Calculated properties

compound  case  functional  remark  reaction enthalpy at 298 K [eV]
reaction MoH2Cp2(g) + 5 HCHO(g) → Mo(s) + 5 C2H2(g) + 5 CO(g) + 6 H2(g)  -  CCSD(T) with measured sublimation enthalpies  -  8.97
reaction Ru(C6H6)(chd)(g) + 24 O3(g) → Ru(s) + 12 CO2(g) + 7 H2(g) + 24 O2(g)  chd: 1,3-cyclohexadiene  ωB97M(2) with measured sublimation enthalpies  the same calculation in ωB97M-V missed its lab check  -94.76